DFT results

Crystal; Case; Method; Remark; Result
the gas-phase ligand exchange RuOF4 + SiH2I2 → RuOF3I + SiH2FI; -; PBE0-D3(BJ)//ωB97X-D3(BJ); not checked against measurements; reaction enthalpy at 298 K -125.6 kJ/mol
gas-phase ligand exchange Ni(CH2CHCH2)Cp + Ga(CH3)3 → Ni(CH3)Cp + Ga(CH2CHCH2)(CH3)2; -; PW6B95-D3(BJ)//ωB97X-D3(BJ); not checked against measurements; reaction enthalpy at 298 K 107.1 kJ/mol
oxidative addition of SiH2Cl2 to Ir(hfac)(CO)2 in the gas phase, giving IrH(SiHCl2)(hfac)(CO)2; hfac: hexafluoroacetylacetonate; ωB97M-V//ωB97X-D3(BJ); this method missed its lab check on transition metals' reaction enthalpies; "reaction enthalpy at 298 K -64.6 kJ/mol; Gibbs energy of reaction at 100 °C and 1 bar -3.6 kJ/mol; Gibbs energy of reaction at 200 °C and 1 bar 13.7 kJ/mol; Gibbs energy of reaction at 300 °C and 1 bar 30.9 kJ/mol; Gibbs energy of reaction at 400 °C and 1 bar 48.1 kJ/mol"
gas-phase protolysis of the aluminum complex Al(CH3CH(CH3)O)(CH3)2 by HI to give Al(CH3CH(CH3)O)(CH3)I + CH4; -; PW6B95-D3(BJ)//ωB97X-D3(BJ); -; reaction enthalpy at 298 K -160.9 kJ/mol
reaction MoO2I2 + HN(CH3)2 → MoO2(N(CH3)2)I + HI in the gas phase; -; PBE0-D3(BJ)//ωB97X-D3(BJ); the same calculation in ωB97M-V missed its lab check on transition metals' reaction enthalpies; reaction enthalpy at 298 K 11.0 kJ/mol
WBr5 + TiCl4 → WBr4Cl + TiBrCl3 (gas-phase ligand exchange); -; r2SCAN-D4//ωB97X-D3(BJ); "not checked against measurements; strong spin-orbit coupling is left out"; reaction enthalpy at 298 K -1.3 kJ/mol
gas-phase abstraction pathway from GeCl4 + GeH3 to GeCl3 + GeH3Cl; -; r2SCAN-D4//ωB97X-D3(BJ); -; reaction enthalpy at 298 K -29.6 kJ/mol
gas-phase oxidative addition Rh(hfac)(CO) + CH3CH2I -> Rh(C2H5)(hfac)I(CO) (hfac = hexafluoroacetylacetonate); hfac: hexafluoroacetylacetonate; ωB97M-V//ωB97X-D3(BJ); this method missed its lab check on transition metals' reaction enthalpies; "reaction enthalpy at 298 K -154.7 kJ/mol; Gibbs energy of reaction at 100 °C and 1 bar -83.9 kJ/mol; Gibbs energy of reaction at 200 °C and 1 bar -64.1 kJ/mol; Gibbs energy of reaction at 300 °C and 1 bar -44.5 kJ/mol; Gibbs energy of reaction at 400 °C and 1 bar -24.8 kJ/mol"